Calculated properties

- Hf3TiBi2As2 (space group #187): vdW-DF3-opt1 (remark: doubtful: it includes the strain energy of another functional's geometry) formation enthalpy -0.66 eV atom⁻¹
- Ni3Ag (space group #221): PET-OMat-S (machine-learned potential) formation enthalpy 0.23 eV atom⁻¹
- TaAlGe (space group #107): PBEsol+SOC mean atomic volume 16.0 Å^3/atom
- InNbO4 (space group #2): r²SCAN formation enthalpy -2.45 eV atom⁻¹
- NaH6PO6 (space group #19), P = 2.5 GPa: DD-r²SCANH calculated min. direct gap 10.49 eV
- beta-Mn-type Mo3Al2C, uniaxial strain ε = -0.8% along [111]: PET-MAD-S 1.6 (machine-learned potential) strain energy 0.976 meV per atom, σ_uniaxial (tensile > 0) -2.913 GPa
- Mg3LuAl2N3O3 (space group #12): HSE formation enthalpy -1.99 eV atom⁻¹
- Rb2LiAuH6 (space group I4/mmm), +0.5% uniaxial strain along [100]: r²SCAN (remark: doubtful: two programs disagree under PBEsol) CBM effective mass 0.96 m₀
- C4H9PO4Se (space group #7): rVV10 calculated bandgap 3.36 eV
- MgPb3TeS2Se (space group #1), P = 1.5 GPa: GGA-PBEsol mean atomic volume 25.6 Å^3/atom
- Zn2Ge2PAs3 (space group #5): r²SCAN mean bond length between the Zn site and its 4 nearest neighbours 2.428 Å
- Cs2LiRhF6 (space group #164), [11-20] axis strained by +2%, remaining dimensions unchanged: EV93 (remark: doubtful) CBM effective mass 7.39 m₀